Computed values

tetragonal Au2NiO2Se2Sr2 [I4/mmm, #139]
functional: r2SCAN
electronic DOS in a window of about ±0.2 eV centered on the Fermi energy: 0.152 states/eV per atom
spin polarisation of the electronic states near the Fermi level: -60.80 %

tetragonal AlCu2InTe4 [I-42m, #121]
functional: PET-OMAD-S+D3(BJ) (machine-learned potential)
ΔEf: -0.1 eV/atom

orthorhombic Cs2GeP2 [Ibam, #72], -2.4% (100) biaxial strain
functional: HSEsol+SOC
volume per atom: 32 Å³ per atom

orthorhombic In3Pd3Pt3Sc2Zr [Imm2, #44], -1% (100) biaxial strain
functional: PBEsol
remark: without LO-TO splitting
ω_max(Γ): 233 cm-1

triclinic Al2CaGa2O7 [P-1, #2]
functional: SevenNet-0 (machine-learned potential)
ΔEf: -2.6 eV/atom

orthorhombic STeZr2 [Pmc2_1, #26]
functional: r2SCAN
remark: doubtful: the cell and its end members may not have kept one structure
alloy formation enthalpy from the Pnma parent compounds ZrTe and ZrS: 120.2 meV atom⁻¹

In2C3N6 [C2/m], on the lattice of Y2C3N6
functional: PBEsol
remark: without LO-TO splitting
ω_max(Γ): 2017 cm-1

orthorhombic CdMg3S2Te2 [Cmm2, #35]
functional: PBEsol
bulk modulus: 46 GPa